DFT results

At the transition-state theory on rev-vdW-DF2//r2SCAN+rVV10 (no better than guessing on published processes) level, the initial uptake of (2,4-dimethylpentadienyl)(ethylcyclopentadienyl)ruthenium after the inhibitor aniline (100 Pa; a full layer wherever it stays) on bare Ru(0001) versus amorphous SiO2 with 4.1 OH per nm² (precursor at 10 Pa) (remark: this method missed its lab check on sticking probabilities; first steps on ideal surfaces, not a film's selectivity; one patch of a glass that a learned potential made; the slab has a lower form; this approach missed its lab check on selectivity; uptake on Ru(0001) may be too high; uptake on SiO2 is rough) shows a decadic logarithm of the uptake rate ratio r(Ru(0001))/r(SiO$_{2}$) at 250 °C of 7.7 and a decadic logarithm of the uptake rate ratio r(Ru(0001))/r(SiO$_{2}$) at 350 °C of 5.7.